According to DFT-r2SCAN, an O vacancy with added H and F near the interface of amorphous Al2O3 on β-Ga2O3(-201) (1.1 Å into the β-Ga2O3 from interface 1) (remark: one site in one model; its depth differs with its charge; not checked against measurements) has a passivation energy relative to free H and F atoms (positive for binding), charge state +2 unchanged of 8.88 eV, a binding energy (positive if bound) relative to a free H atom and a free F atom (Fermi level at the VBM of β-Ga2O3) of 8.88 eV, a binding energy (positive if bound) relative to a free H atom and a free F atom (Fermi level at mid-gap of β-Ga2O3) of 8.73 eV and a binding energy (positive if bound) relative to a free H atom and a free F atom (Fermi level at the CBM of β-Ga2O3) of 5.71 eV.
At the DFT-r2SCAN level, an O vacancy with added H and F near the interface of amorphous SiO2 on amorphous InGaZnO4 (1.2 Å into the amorphous InGaZnO4 from interface 2) (remark: one site in one model; not checked against measurements) shows a passivation energy relative to free H and F atoms (positive for binding), charge state +1 unchanged of 7.97 eV, a passivation energy relative to free H and F atoms (positive for binding), charge state 0 unchanged of 7.50 eV and a binding energy relative to a free H atom and a free F atom (positive if bound), Fermi level at the CBM of amorphous InGaZnO$_4$ of 8.17 eV.